DFT results

At the DFT-HSE06 level, an interfacial N dangling bond backed by two Si and one Ga, with H added, in Si3N4 on the polar faces of Al0.25Ga0.75N (1.4 Å into the a-Si3N4 layer from interface 1 with the (0001) metal face of Al0.25Ga0.75N) (remark: one site in one model; a lower structure may be missing; not checked against measurements) shows a binding energy (positive if bound) relative to interstitial H 5.7 Å into the amorphous Si3N4 (Fermi level at mid-gap of Al0.25Ga0.75N) of 1.22 eV.